{"formula": "NH2- and NH-covered beta-phase Si3N4(0001) (6.0 and 6.0 per nm², respectively)", "case": "F atom (in F2Si; bonded to Si; one of 2 alike) of reacted SiF2 (turned into F2H2NSi (with NH2 from the slab, on Si)), θ = 0.67 nm⁻²", "xc": "HSE06 ΔSCF on r2SCAN+rVV10 geometries", "remark": "not checked against measurements; other products may be lower", "F 1s core-electron binding energy shift (ΔCEBE) relative to F bound to Si in an isolated SiF2 molecule [eV]": -2.98}
{"formula": "Ir(111)-(2×2)-O (θ = 1/4, fcc sites)", "case": "F atom (bonded to Ir of the surface) of reacted CF2 (split into CF (on Ir and O) and F (on Ir)), θ = 0.98 nm⁻²", "xc": "RPBE ΔSCF on r2SCAN+rVV10 geometries", "remark": "not checked against measurements; other products may be lower", "F 1s binding energy shift relative to F bonded to C in gas-phase CF2 (work function of the adsorbate-free surface added) [eV]": -7.87}